Crystal & Space group & System & Functional & Remark & Result \\
\hline
Pd adatom on a free-standing 1T-TiS₂ monolayer with a nearest-neighbour S divacancy across the layer, one vacancy in the top and one in the bottom face & - & at its deepest site & r2SCAN+rVV10 & - & distance from the sheet's mid-plane 1.73 Å; net atomic charge of Pd from Bader analysis 0.00 e; shortest Pd–S distance d_min 2.37 Å; shortest Pd–Ti distance d_min 2.56 Å \\
an O vacancy holding one H in amorphous In-Zn oxide (In:Zn = 2:1) & - & mean over sites & r²SCAN & a learned potential made the glass; not checked against measurements & H incorporation energy per atom in the vacancy, referenced to H₂ gas, charge 0 when empty and +1 when filled, Fermi level at the CBM (negative is favorable) -0.85 eV; H incorporation energy per atom in the vacancy, referenced to H₂ gas, charge +2 when empty and +1 when filled, Fermi level at the CBM (negative is favorable) 0.28 eV \\
BN & F4̄3m, cubic & shear displacement of 1/6[112̄] across the (111) slip plane, in the glide set, with 2×10²⁰ free electrons per cm³ & PBEsol on r2SCAN geometries & not checked against measurements & unstable stacking fault energy γ_usf with relaxation only normal to the slip plane 3567 mJ/m²; generalised stacking fault energy at complete slip, with relaxation restricted to the normal direction 188 mJ/m² \\
gas-phase reaction TiEt(OMe)3 → TiEt(OMe)2 + OMe & - & - & a collision-limit estimate on PBE0-D3(BJ) & not checked against measurements & log10 of an upper bound on the high-pressure rate constant in s⁻¹ at 200 °C -25.7; log10 of an upper bound on the high-pressure rate constant in s⁻¹ at 300 °C -17.8; log10 of an upper bound on the high-pressure rate constant in s⁻¹ at 400 °C -12.2 \\
gaseous InMe(nPr) & - & name: methyl(propyl)indium & binary-encounter-Bethe (BEB) theory on Hartree-Fock orbitals with an ωB97M-V threshold & not checked against measurements & ⟨σ_ion v⟩ for Maxwellian electrons at kT_e = 2 eV 1e-15 m³/s; ⟨σ_ion v⟩ for Maxwellian electrons at kT_e = 3 eV 5.4e-15 m³/s; ⟨σ_ion v⟩ for Maxwellian electrons at kT_e = 5 eV 2.6e-14 m³/s; ⟨σ_ion v⟩ for Maxwellian electrons at kT_e = 10 eV 1.2e-13 m³/s \\
the reaction RhH(PF3)3* → Rh(PF3)3* + H* on Rh(111) & - & - & harmonic transition-state theory on r2SCAN+rVV10//rev-vdW-DF2 & the same calculation in rev-vdW-DF2 missed its lab check on barriers; the slab's lower magnetic state isn't used & log10 of the forward rate constant in s⁻¹ at 200 °C 12.9; log10 of the forward rate constant in s⁻¹ at 300 °C 12.9; log10 of the forward rate constant in s⁻¹ at 400 °C 12.9 \\
reactant complex of the gas-phase reaction Si(CH3)3(NHSi(CH3)3) + B(OH)(OSiH3)2 → Si(CH3)3(OB(OSiH3)2) + Si(CH3)3(NH2) & - & singlet; second reactant: a molecular model of boron's hydroxyl; surface modeled: silica & r2SCAN-D4//ωB97X-D3(BJ) & not checked against measurements & enthalpy at 298 K with respect to the infinitely separated reactants -38.4 kJ/mol \\
gaseous SnF4⁺ & - & doublet, cation of: tin tetrafluoride & ωB97X-D3(BJ) & - & ZPVE 0.205 eV; lowest harmonic frequency 98 cm⁻¹; highest harmonic frequency 774 cm⁻¹ \\